First-principles data

formula, space group, system, method, remark, result
amorphous-phase HfO₂, -, "reaction Hf-O + H2S → Hf-SH + H-O of one molecule with one Hf-O bond, one representative scissile bond (2.28 Å), attacked Hf centre bound to 8 O, leaving-group O bound to 4 Hf at 90°, 97° and 100° to the scissile bond", PBE0-D3(BJ) on r²SCAN+rVV10 geometries, a learned potential made the glass, calculated HOMO–LUMO gap at Γ of the initial molecule-free cell 6.33 eV
rhombohedral ZnInGaO₄, "R3m, No. 160", "Au substituting for In, ordered model, q = +2", HSE06 (partly with r²SCAN force constants) + T-matrix, "not checked against measurements; the defect's scattering is probably a little low; a charged defect's resonance can depend on the cell's size; the change in the bonds probably reaches beyond the atoms calculated; the real, disordered material conducts heat much less well", "lowest resonant phonon-scattering frequency, sharp or broad, from the scattering phase shifts 2.5 THz"
a-HfO₂/a-SiO₂ stack, -, Hf atom (bonded to 6 O at 2.01 to 2.81 Å; 2.0 Å from the defect's centre; 4.8 Å into the amorphous HfO2 from the other interface) at an O vacancy (charge 0; 5.5 Å into the amorphous HfO2 from the interface) in a stack, HSE06, one small model of the interface, Hf IAO charge (ground state) 1.28 e
a 2-atom Mn cluster on monolayer MoTe2, -, "lowest form found, unreacted with the surface", HSE06+D3(BJ)//r²SCAN+rVV10, the same calculation in r2SCAN+rVV10 missed its lab check; an atom lies within the surface; rests on an intact structure that is metastable against reacting with the surface; its magnetic state differs between methods; the flat form isn't level, cluster binding energy per atom with respect to atoms in vacuum (> 0 if bound) 1.29 eV